DFT results

trigonal Zn2PbAs2 [P-3m1] was studied in DFT-r2SCAN, where its mean Bader charge (Zn) equals 0.58 e, its mean Bader charge (Pb) equals 0.79 e and its mean Bader charge (As) equals -0.97 e.
monoclinic MnSb2S4 [C2/m] was studied in r2SCAN+rVV10, where its mean Bader charge (Mn) equals 1.28 e, its mean Bader charge (Sb) equals 1.27 e and its mean Bader charge (S) equals -0.96 e.
Within r2SCAN+rVV10, rhombohedral CsYIn2Cl6 [R3] is found to have a mean Bader charge (Cs) of 0.87 e, a mean Bader charge (Y) of 2.17 e, a mean Bader charge (In) of 0.80 e and a mean Bader charge (Cl) of -0.77 e.
cubic Pd6AuTe [Fm-3m] was studied in DFT-r2SCAN, where its mean Bader charge (Pd) equals -0.04 e, its mean Bader charge (Au) equals -0.17 e and its mean Bader charge (Te) equals 0.43 e.